Computed values

With r²SCAN, we obtain for Mn₂Fe (C2/c) a log moment slope with log volume of 1.04 and a hydrostatic bulk modulus of 84.2 GPa.

With r2SCAN+rVV10, we obtain for BaMnSb₂ (I4/mmm) a log moment slope with log volume of 0.21 and a hydrostatic bulk modulus of 41.9 GPa.